First-principles data

Formula  Case  Theory  Remark  Solute segregation energy, referenced to a substitutional site in bulk CuAl2 (negative values favour segregation) [eV]
S replacing Cu at the (112)[1-10] STGB in θ-CuAl2  substitutional at a Cu site 1.5 Å from the GB plane, one solute per 0.83 nm²  r2SCAN  not checked against measurements; the solute relaxes over 1 Å off that site  -0.58